{"formula": "Ru(acac)3 adsorbed on bare Ru(0001)", "case": "molecularly adsorbed at 0.63 per nm²", "xc": "r2SCAN+rVV10", "remark": "partly dissociated, with a bond stretched by over 18%", "shortest bond from adsorbate Ru to surface Ru [Å]": 2.62, "shortest bond from adsorbate C to surface Ru [Å]": 2.18, "shortest bond from adsorbate O to surface Ru [Å]": 2.04, "shortest bond from adsorbate H to surface Ru [Å]": 1.82, "largest change in Ru-O bond length on adsorption [Å]": 1.515, "largest change in C-O bond length on adsorption [Å]": 0.121}